Computed values

Q: What does r²SCAN ΔSCF on r²SCAN+rVV10 geometries give for a surface Zn atom (bonded to 3 O, and to O of the adsorbate; 1.6 Å below the adsorbate-free surface's top heavy atom) beside reacted HCOOH (split into CHO2 (on In and Zn) and H (on O)) on bare amorphous InGaZnO4 (coverage 0.86 per nm²) (remark: its lab check passed, but had no case like this; one small patch, and a learned potential made the glass; its calibration, in a metal, may not carry over; other products may be lower)?
A: The Zn 2p3/2 binding energy (referenced to the vacuum level of the adsorbate-free surface, calibrated to one measured line) is 1027.64 eV.

Q: What does HSE06 ΔSCF on r²SCAN+rVV10 geometries give for a surface Zn atom (bonded to 4 O; 1.4 Å below the surface's top heavy atom; one of 6 alike) of hydroxylated wurtzite ZnO(0001), with 5.6 bridging OH per nm² (remark: the slab has an unscreened polarization field; its calibration, in a metal, may not carry over)?
A: The Zn 2p3/2 core ionization energy (vacuum-level reference, calibrated using one measured peak) is 1024.45 eV.